* Ca3BiO3Cl3 in Pnma: DFT-r2SCAN field gradient Vzz (Bi) -66.4 ×10²¹ V/m², field gradient's asymmetry (Bi) 0.13, quadrupole coupling size (Bi) 677 MHz, highest NQR line (Bi) 113 MHz